| formula | space group | functional | σ_abs/V for a small spherical nanoparticle in water at λ = 400–700 nm [μm²/μm³] | σ_abs/V for a small spherical nanoparticle in water at λ = 700–1350 nm [μm²/μm³] |
|---|---|---|---|---|
| Ti-Ir-Pd compound Ti6IrPd | I4/mmm | r2SCAN | 14 | 4.2 |
| Pd-Cu-Al compound Pd2Cu5Al | Pbam | r2SCAN | 23 | 3.0 |
| Ca-Co-Zn-Ga compound CaCoZn2Ga | P4/mmm | r2SCAN | 12 | 3.4 |
| AuSnIrSe3 | Cmcm | r2SCAN | 12 | 3.7 |
| C15b YbCu4In | - | r2SCAN | 14 | 5.4 |
| Mg-Al compound Mg2Al17 | R-3m | r2SCAN | 3.8 | 0.99 |
| W3CoB4 (tungsten cobalt boride) | Pmm2 | r2SCAN | 13 | 4.0 |
| BaPt2Zn3 | P6/mmm | r2SCAN | 29 | 4.9 |
| Sr2Ni4Ga3Sn | P-4m2 | r2SCAN | 27 | 5.0 |
| Sr-Ca-Rh compound SrCa4Rh | Immm | r2SCAN | 52 | 8.2 |
| TiNiRuRh | Pmmm | r2SCAN | 7.4 | 3.2 |
| Mg5Ag4Bi | P4/mmm | r2SCAN | 11 | 2.2 |
| Ce-Sn compound CeSn3 | Pm-3m | r2SCAN | 13 | 3.2 |
| Au-Sn compound Au7Sn3 | C2/m | r2SCAN | 14 | 2.6 |
| MnNi3Zn4 | Immm | r2SCAN | 17 | 4.1 |
| Mg-Ga-Al compound Mg14GaAl | Amm2 | r2SCAN | 4.7 | 1.2 |